Simulation summary

TiAt2O7 [Cmcm] was studied in r²SCAN, where its V_zz at the Ti nucleus equals -5.73 ×10²¹ V/m², its EFG asymmetry parameter η at the Ti site equals 0.07, its unsigned quadrupole coupling constant (QCC) of Ti equals 34.2 MHz, its frequency of the uppermost Ti NQR line equals 7.33 MHz, its V_zz at the At nucleus equals -66.3 ×10²¹ V/m² and its EFG asymmetry parameter η at the At site equals 0.67.
Cs2GeTe4 [Pnma] was studied in r²SCAN+rVV10, where its V_zz at the Cs nucleus equals -4.07 ×10²¹ V/m², its EFG asymmetry parameter η at the Cs site equals 0.79, its unsigned quadrupole coupling constant (QCC) of Cs equals 0.337 MHz, its frequency of the uppermost Cs NQR line equals 0.067 MHz, its V_zz at the Ge nucleus equals -7.01 ×10²¹ V/m² and its EFG asymmetry parameter η at the Ge site equals 0.54.
Sr6N3H2I [No. 164] was studied in r²SCAN, where its V_zz at the H nucleus equals 0.015 ×10²¹ V/m², its EFG asymmetry parameter η at the H site equals 0.00, its unsigned quadrupole coupling constant (QCC) of H equals 0.0010 MHz, its frequency of the uppermost H NQR line equals 0.0008 MHz, its V_zz at the I nucleus equals 22.8 ×10²¹ V/m² and its EFG asymmetry parameter η at the I site equals 0.00.
SrTiPd2 [No. 123] was studied in r²SCAN, where its V_zz at the Sr nucleus equals -12.6 ×10²¹ V/m², its EFG asymmetry parameter η at the Sr site equals 0.00, its unsigned quadrupole coupling constant (QCC) of Sr equals 92.6 MHz, its frequency of the uppermost Sr NQR line equals 15.4 MHz, its V_zz at the Ti nucleus equals 2.29 ×10²¹ V/m² and its EFG asymmetry parameter η at the Ti site equals 0.00.
ZrCo2SiB [I4mm] was studied in r²SCAN, where its V_zz at the Zr nucleus equals -3.62 ×10²¹ V/m², its EFG asymmetry parameter η at the Zr site equals 0.00, its unsigned quadrupole coupling constant (QCC) of Zr equals 15.4 MHz, its frequency of the uppermost Zr NQR line equals 4.63 MHz, its V_zz at the Co nucleus equals -0.84 ×10²¹ V/m² and its EFG asymmetry parameter η at the Co site equals 0.92.
Bi3AlO6 [No. 36] was studied in r²SCAN, where its V_zz at the Al nucleus equals -2.75 ×10²¹ V/m², its EFG asymmetry parameter η at the Al site equals 0.60, its unsigned quadrupole coupling constant (QCC) of Al equals 9.75 MHz and its frequency of the uppermost Al NQR line equals 2.76 MHz.
Within r²SCAN, LaAu11Sn [C2/m] is found to have a V_zz at the La nucleus of 1.73 ×10²¹ V/m², an EFG asymmetry parameter η at the La site of 0.43, an unsigned quadrupole coupling constant (QCC) of La of 8.63 MHz, a frequency of the uppermost La NQR line of 1.81 MHz, a V_zz at the Sn nucleus of 5.71 ×10²¹ V/m² and an EFG asymmetry parameter η at the Sn site of 0.56.
Mg2MnPt9 [P4/mmm] was studied in r²SCAN, where its V_zz at the Mg nucleus equals 0.02 ×10²¹ V/m², its V_zz at the Mn nucleus equals -0.36 ×10²¹ V/m², its EFG asymmetry parameter η at the Mn site equals 0.00, its unsigned quadrupole coupling constant (QCC) of Mn equals 2.85 MHz and its frequency of the uppermost Mn NQR line equals 0.854 MHz.
Ba2CuMgCr2F14 [No. 15] was studied in r²SCAN+U, where its V_zz at the Cr nucleus equals -2.13 ×10²¹ V/m², its EFG asymmetry parameter η at the Cr site equals 0.32, its unsigned quadrupole coupling constant (QCC) of Cr equals 7.73 MHz and its frequency of the uppermost Cr NQR line equals 3.93 MHz.
Within r²SCAN, Y3Mg3RhCuAl [No. 174] is found to have a V_zz at the Y nucleus of 4.25 ×10²¹ V/m², an EFG asymmetry parameter η at the Y site of 0.64, a V_zz at the Mg nucleus of 0.25 ×10²¹ V/m², an EFG asymmetry parameter η at the Mg site of 0.64, an unsigned quadrupole coupling constant (QCC) of Mg of 1.21 MHz and a frequency of the uppermost Mg NQR line of 0.339 MHz.
Within r²SCAN+rVV10, C10H16ClN2S4Sb [No. 2] is found to have a V_zz at the Sb nucleus of -19.0 ×10²¹ V/m², an EFG asymmetry parameter η at the Sb site of 0.16, an unsigned quadrupole coupling constant (QCC) of Sb of 250 MHz, a frequency of the uppermost Sb NQR line of 74.5 MHz, a V_zz at the Cl nucleus of 11.5 ×10²¹ V/m² and an EFG asymmetry parameter η at the Cl site of 0.04.
YVO2(SeO3)2 [No. 39] was studied in r²SCAN, where its V_zz at the Y nucleus equals -1.86 ×10²¹ V/m², its EFG asymmetry parameter η at the Y site equals 0.33, its V_zz at the V nucleus equals -4.54 ×10²¹ V/m², its EFG asymmetry parameter η at the V site equals 0.77, its unsigned quadrupole coupling constant (QCC) of V equals 5.71 MHz and its frequency of the uppermost V NQR line equals 1.15 MHz.
Within r²SCAN, CeCd2 [No. 191] is found to have a V_zz at the Cd nucleus of 10.1 ×10²¹ V/m² and an EFG asymmetry parameter η at the Cd site of 0.05.
Within r²SCAN+rVV10, Ba2Ac2Te5 [No. 64] is found to have a V_zz at the Ba nucleus of -7.05 ×10²¹ V/m², an EFG asymmetry parameter η at the Ba site of 1, an unsigned quadrupole coupling constant (QCC) of Ba of 40.2 MHz, a frequency of the uppermost Ba NQR line of 23.2 MHz, a V_zz at the Ac nucleus of 5.10 ×10²¹ V/m² and an EFG asymmetry parameter η at the Ac site of 0.24.
Y2Co2In2C [No. 12] was studied in r²SCAN, where its V_zz at the Y nucleus equals -3.62 ×10²¹ V/m², its EFG asymmetry parameter η at the Y site equals 0.19, its V_zz at the Co nucleus equals 1.57 ×10²¹ V/m², its EFG asymmetry parameter η at the Co site equals 0.70, its unsigned quadrupole coupling constant (QCC) of Co equals 16.0 MHz and its frequency of the uppermost Co NQR line equals 3.25 MHz.
Within r²SCAN+rVV10, NaTeBr4 [No. 66] is found to have a V_zz at the Na nucleus of 0.14 ×10²¹ V/m², an EFG asymmetry parameter η at the Na site of 0.38, an unsigned quadrupole coupling constant (QCC) of Na of 0.362 MHz, a frequency of the uppermost Na NQR line of 0.185 MHz, a V_zz at the Te nucleus of 37.6 ×10²¹ V/m² and an EFG asymmetry parameter η at the Te site of 0.05.
BaCuPuO5 [No. 15] was studied in r²SCAN+U, where its V_zz at the Ba nucleus equals 18.9 ×10²¹ V/m², its EFG asymmetry parameter η at the Ba site equals 0.22, its unsigned quadrupole coupling constant (QCC) of Ba equals 108 MHz, its frequency of the uppermost Ba NQR line equals 54.4 MHz, its V_zz at the Cu nucleus equals -13.6 ×10²¹ V/m² and its EFG asymmetry parameter η at the Cu site equals 0.02.
Rb2BaSrCl6 [No. 14] was studied in r²SCAN+rVV10, where its V_zz at the Rb nucleus equals -2.31 ×10²¹ V/m², its EFG asymmetry parameter η at the Rb site equals 0.84, its unsigned quadrupole coupling constant (QCC) of Rb equals 7.47 MHz, its frequency of the uppermost Rb NQR line equals 4.15 MHz, its V_zz at the Ba nucleus equals -1.76 ×10²¹ V/m² and its EFG asymmetry parameter η at the Ba site equals 0.26.
K2Mg2PoO6 [No. 12] was studied in r²SCAN, where its V_zz at the K nucleus equals -4.84 ×10²¹ V/m², its EFG asymmetry parameter η at the K site equals 0.26, its unsigned quadrupole coupling constant (QCC) of K equals 7.05 MHz, its frequency of the uppermost K NQR line equals 3.57 MHz, its V_zz at the Mg nucleus equals 1.01 ×10²¹ V/m² and its EFG asymmetry parameter η at the Mg site equals 0.32.
Within r²SCAN+rVV10, K2Na2NpS4 [C2/m] is found to have a V_zz at the K nucleus of 2.70 ×10²¹ V/m², an EFG asymmetry parameter η at the K site of 0.42, an unsigned quadrupole coupling constant (QCC) of K of 3.94 MHz, a frequency of the uppermost K NQR line of 2.03 MHz, a V_zz at the Na nucleus of -0.87 ×10²¹ V/m² and an EFG asymmetry parameter η at the Na site of 0.87.
Ba4Sm2Cu2O9 [No. 118] was studied in r²SCAN+U, where its V_zz at the Ba nucleus equals -12.7 ×10²¹ V/m², its EFG asymmetry parameter η at the Ba site equals 0.88, its unsigned quadrupole coupling constant (QCC) of Ba equals 72.2 MHz, its frequency of the uppermost Ba NQR line equals 40.5 MHz, its V_zz at the Cu nucleus equals -6.45 ×10²¹ V/m² and its EFG asymmetry parameter η at the Cu site equals 0.04.
sodalite-type Sr4Al6O12Se was studied in r²SCAN, where its V_zz at the Se nucleus equals 0.00 ×10²¹ V/m².
CH6Cl3HgN [No. 145] was studied in r²SCAN+rVV10, where its V_zz at the N nucleus equals 1.58 ×10²¹ V/m², its EFG asymmetry parameter η at the N site equals 0.29, its unsigned quadrupole coupling constant (QCC) of N equals 0.780 MHz, its frequency of the uppermost N NQR line equals 0.642 MHz, its V_zz at the C nucleus equals 4.46 ×10²¹ V/m² and its EFG asymmetry parameter η at the C site equals 0.01.
NaCaCeCl6 [No. 163] was studied in r²SCAN+U, where its V_zz at the Na nucleus equals 0.115 ×10²¹ V/m², its EFG asymmetry parameter η at the Na site equals 0.00, its unsigned quadrupole coupling constant (QCC) of Na equals 0.290 MHz, its frequency of the uppermost Na NQR line equals 0.145 MHz, its V_zz at the Ca nucleus equals 0.64 ×10²¹ V/m² and its EFG asymmetry parameter η at the Ca site equals 0.00.
Within r²SCAN, TaGaAl2 [No. 139] is found to have a V_zz at the Ta nucleus of -25.8 ×10²¹ V/m², an EFG asymmetry parameter η at the Ta site of 0.00, an unsigned quadrupole coupling constant (QCC) of Ta of 1975 MHz, a frequency of the uppermost Ta NQR line of 423 MHz, a V_zz at the Ga nucleus of 12.8 ×10²¹ V/m² and an EFG asymmetry parameter η at the Ga site of 0.00.
Ti15NbO32 [No. 115] was studied in r²SCAN+U, where its V_zz at the Nb nucleus equals 3.41 ×10²¹ V/m², its EFG asymmetry parameter η at the Nb site equals 0.00, its unsigned quadrupole coupling constant (QCC) of Nb equals 26.4 MHz and its frequency of the uppermost Nb NQR line equals 4.39 MHz.
CsNaWS4 [No. 11] was studied in r²SCAN+rVV10, where its V_zz at the Cs nucleus equals 4.27 ×10²¹ V/m², its EFG asymmetry parameter η at the Cs site equals 0.96, its unsigned quadrupole coupling constant (QCC) of Cs equals 0.354 MHz, its frequency of the uppermost Cs NQR line equals 0.068 MHz, its V_zz at the Na nucleus equals 0.51 ×10²¹ V/m² and its EFG asymmetry parameter η at the Na site equals 0.72.
TbCd2 [No. 191] was studied in r²SCAN, where its V_zz at the Cd nucleus equals 13.6 ×10²¹ V/m² and its EFG asymmetry parameter η at the Cd site equals 0.00.
Within r²SCAN, MnFeRu2 [No. 123] is found to have a V_zz at the Ru nucleus of 1.02 ×10²¹ V/m², an EFG asymmetry parameter η at the Ru site of 0.05, an unsigned quadrupole coupling constant (QCC) of Ru of 11.4 MHz and a frequency of the uppermost Ru NQR line of 3.42 MHz.
CdPH [No. 40] was studied in r²SCAN, where its V_zz at the Cd nucleus equals -5.99 ×10²¹ V/m², its EFG asymmetry parameter η at the Cd site equals 0.49, its V_zz at the P nucleus equals 3.49 ×10²¹ V/m², its EFG asymmetry parameter η at the P site equals 0.46, its V_zz at the H nucleus equals 1.77 ×10²¹ V/m² and its EFG asymmetry parameter η at the H site equals 0.02.
BaGaF6 [No. 166] was studied in r²SCAN, where its V_zz at the Ba nucleus equals 7.25 ×10²¹ V/m², its EFG asymmetry parameter η at the Ba site equals 0.00, its unsigned quadrupole coupling constant (QCC) of Ba equals 41.4 MHz, its frequency of the uppermost Ba NQR line equals 20.7 MHz, its V_zz at the Ga nucleus equals -1.73 ×10²¹ V/m² and its EFG asymmetry parameter η at the Ga site equals 0.00.
MgIn2S4 [P4122] was studied in r²SCAN, where its V_zz at the Mg nucleus equals -0.061 ×10²¹ V/m², its EFG asymmetry parameter η at the Mg site equals 0.11, its unsigned quadrupole coupling constant (QCC) of Mg equals 0.295 MHz and its frequency of the uppermost Mg NQR line equals 0.088 MHz.